1. Co1 Si1 Ti1 in Pnma, No. 62, (001) surface plane, 6.9 Å thin film: rev-vdW-DF2 calculated band gap 0.00 eV